crystal; space group; case; functional; volume [Å^3/atom]
SrAuO2; Cmmm; -; SevenNet-0 (machine-learned potential); 16
YAgO2; P63/mmc; -; LDA; 16
SrCaSe4; Cmmm; -; SevenNet-l3i5 (machine-learned potential); 29
Y2C3N6; R-3c; ε_biax = +1.2% in the (0001) plane; PET-OMat-S (machine-learned potential); 17
Mg3ZnSTeSe2; Amm2; -; PET-OMAD-S (machine-learned potential); 26
Cs2CrBr6; Fm-3m; -; PET-OMat-S (machine-learned potential); 37
As4SeO7; P-1; -; MACE-MPA-0+D3(BJ) (machine-learned potential); 17
Ir2Ga5; C2/c; -3% [010] uniaxial strain; HSE06; 16